DFT results

According to rev-vdW-DF2, Mo4S5SeTe2 (space group P3m1) (-4.5% biaxial strain in the (0001) plane) has an out-of-plane strain ε⊥ for the (0001) orientation of 2.210 %.
At the HSE06@PBE level, InPS2Te2 (space group C2) shows a calculated band-gap energy of 0.9 eV.
According to r2SCAN+rVV10, NbP2Ta (space group P-6m2) (at 16 GPa) has a D(E) averaged from about 0.2 eV below to about 0.2 eV above EF of 0.139 states/eV per atom.
At the HSE06 level, GaInS6Y2 (space group P-6m2) shows a calculated band-gap energy of 1.3 eV.